DFT results

Formula	System	Functional	Remark	ε∞,⊥	Electronic contribution-only relative permittivity ε∞,33, 3 ∥ c
wurtzite Al0.75Sc0.25N with oxygen substituted on 12.5% of anion sites and a compensating cation-vacancy concentration of 4.17% of cation sites	stress-free, one quasi-random Al34Sc12N42O6 cell	HSE06	the same calculation in r2SCAN+rVV10 missed its lab check	4.36	4.49
wurtzite-structure GaN containing 8.33 at.% zinc and 8.33 at.% silicon relative to total cations	(0001) film at +2% biaxial strain, one quasi-random Ga40Zn4Si4N48 cell	r2SCAN+rVV10	this method missed its lab check	5.52	5.57
wurtzite-structure GaN containing 16.7 at.% zinc and 16.7 at.% hafnium relative to total cations	(0001) film at 0% biaxial strain, one quasi-random Ga32Zn8Hf8N48 cell	LDA	the same calculation in r2SCAN+rVV10 missed its lab check	6.36	6.58
wurtzite GaN with Fe on 25% of the cation sites	stress-free, one quasi-random Ga36Fe12N48 cell	r2SCAN+rVV10	this method missed its lab check; the gap is narrow, which makes responses unsure; an electronic state is unsure	6.39	6.64
wurtzite-structure AlN containing 16.7 at.% magnesium and 16.7 at.% silicon relative to total cations	(0001) film at +3% biaxial strain, one quasi-random Al32Mg8Si8N48 cell	PBEsol	the same calculation in r2SCAN+rVV10 missed its lab check	4.71	4.88
wurtzite AlN with P on 2.08% of the anion sites	stress-free, Al48PN47 cell	PBEsol	the same calculation in r2SCAN+rVV10 missed its lab check	4.66	4.91
wurtzite-structure AlN containing 4.17 at.% magnesium and 2.08 at.% vanadium relative to total cations	stress-free, one quasi-random Al45Mg2VN48 cell	PBEsol	the same calculation in r2SCAN+rVV10 missed its lab check	4.76	5.06
wurtzite Al0.83Sc0.17N with Gd on 16.7% of the cation sites	stress-free, one quasi-random Al32Sc8Gd8N48 cell	r2SCAN	the same calculation in r2SCAN+rVV10 missed its lab check	5.20	5.32
wurtzite GaN with 25% Sb on the cation sublattice	stress-free, one quasi-random Ga36Sb12N48 cell	LDA	the same calculation in r2SCAN+rVV10 missed its lab check; the gap is narrow, which makes responses unsure	8.98	9.60
wurtzite GaN with 41.7% Sc on the cation sublattice	(0001) film at 0% biaxial strain, one quasi-random Ga28Sc20N48 cell	PBEsol	the same calculation in r2SCAN+rVV10 missed its lab check	6.32	6.56
wurtzite Ga0.75Sc0.25N with 33.3% Al on the cation sublattice	stress-free, one quasi-random Ga20Al16Sc12N48 cell	LDA	the same calculation in r2SCAN+rVV10 missed its lab check	5.63	5.84
wurtzite AlN with 12.5% Zn on the cation sublattice compensated by V_N on 4.17% of N sites	stress-free, one quasi-random Al42Zn6N46 cell	r2SCAN+rVV10	this method missed its lab check	4.47	4.74
wurtzite GaN with 8.33% Lu on the cation sublattice	(0001) film at -2% biaxial strain, one quasi-random Ga44Lu4N48 cell	r2SCAN	the same calculation in r2SCAN+rVV10 missed its lab check	5.39	5.69
wurtzite-structure GaN containing 8.33 at.% calcium and 8.33 at.% silicon relative to total cations	(0001) film at -2% biaxial strain, one quasi-random Ga40Ca4Si4N48 cell	r2SCAN+rVV10	this method missed its lab check	5.26	5.57
wurtzite GaN with 33.3% Sc on the cation sublattice	(0001) film at -2% biaxial strain, one quasi-random Ga32Sc16N48 cell	PBEsol	the same calculation in r2SCAN+rVV10 missed its lab check	6.17	6.40
wurtzite AlN with 4.17% Lu on the cation sublattice	stress-free, one quasi-random Al46Lu2N48 cell	LDA	the same calculation in r2SCAN+rVV10 missed its lab check	4.59	4.80
wurtzite AlN:B with 8.33% cation substitution and B columns running along the c axis	stress-free, Al44B4N48 cell	HSE06	the same calculation in r2SCAN+rVV10 missed its lab check	4.20	4.37
Y-doped wurtzite AlN with Y on 16.7% of cation sites, confined to alternate (0001) planes	stress-free, Al40Y8N48 cell	LDA	the same calculation in r2SCAN+rVV10 missed its lab check	5.17	5.14
wurtzite AlN with 25% B on the cation sublattice	stress-free, one quasi-random Al36B12N48 cell	r2SCAN	the same calculation in r2SCAN+rVV10 missed its lab check	4.37	4.56
wurtzite Al0.75Sc0.25N with 6.25% Zn on the cation sublattice compensated by V_N on 2.08% of N sites	stress-free, one quasi-random Al33Sc12Zn3N47 cell	PBEsol	the same calculation in r2SCAN+rVV10 missed its lab check	5.35	5.68
wurtzite Al0.83Sc0.17N with La on 2.08% of the cation sites	stress-free, one quasi-random Al39Sc8LaN48 cell	r2SCAN+rVV10	this method missed its lab check	4.74	4.90
wurtzite-type Al0.75Sc0.25N containing Zr at 6.25% of cation sites and charge-balancing cation vacancies at 2.08% of cation sites	(0001) film at +2% biaxial strain, one quasi-random Al32Sc12Zr3N48 cell	r2SCAN	the same calculation in r2SCAN+rVV10 missed its lab check	5.06	5.38
wurtzite AlN with 33.3% Cr on the cation sublattice	stress-free, one quasi-random Al32Cr16N48 cell	HSE06	the same calculation in r2SCAN+rVV10 missed its lab check; the cell is held, and may deform if free	8.62	6.39
wurtzite-structure GaN containing 16.7 at.% magnesium and 16.7 at.% hafnium relative to total cations	(0001) film at +2% biaxial strain, one quasi-random Ga32Mg8Hf8N48 cell	r2SCAN	the same calculation in r2SCAN+rVV10 missed its lab check	5.64	5.79
wurtzite GaN with Mg on 16.7% of the cation sites and Nb on 8.33% of the cation sites	stress-free, one quasi-random Ga36Mg8Nb4N48 cell	LDA	the same calculation in r2SCAN+rVV10 missed its lab check	6.02	6.21
wurtzite Zn0.67Mg0.33O with Be on 8.33% of the cation sites	stress-free, one quasi-random Zn28Mg16Be4O48 cell	r2SCAN+rVV10	this method missed its lab check	3.56	3.63
wurtzite ZnO with Ca on 25% of the cation sites	(0001) film at -1% biaxial strain, one quasi-random Zn36Ca12O48 cell	r2SCAN+rVV10	this method missed its lab check	3.92	3.97
wurtzite Al0.67Sc0.33N with 8.33% Y on the cation sublattice	(0001) film at +1% biaxial strain, one quasi-random Al28Sc16Y4N48 cell	LDA	the same calculation in r2SCAN+rVV10 missed its lab check	5.68	5.96
wurtzite Al0.67Sc0.33N with 16.7% B on the cation sublattice	(0001) film at -3% biaxial strain, one quasi-random Al24Sc16B8N48 cell	PBEsol	the same calculation in r2SCAN+rVV10 missed its lab check	5.83	5.91
wurtzite-structure AlN containing 16.7 at.% calcium and 16.7 at.% titanium relative to total cations	(0001) film at 0% biaxial strain, one quasi-random Al32Ca8Ti8N48 cell	LDA	the same calculation in r2SCAN+rVV10 missed its lab check	5.62	5.86
wurtzite AlN with 33.3% Lu on the cation sublattice	(0001) film at -3% biaxial strain, one quasi-random Al32Lu16N48 cell	r2SCAN	the same calculation in r2SCAN+rVV10 missed its lab check	5.02	5.14
wurtzite Al0.75Sc0.25N with oxygen substituted on 6.25% of anion sites and a compensating cation-vacancy concentration of 2.08% of cation sites	(0001) film at +2% biaxial strain, one quasi-random Al35Sc12N45O3 cell	LDA	the same calculation in r2SCAN+rVV10 missed its lab check	5.04	5.26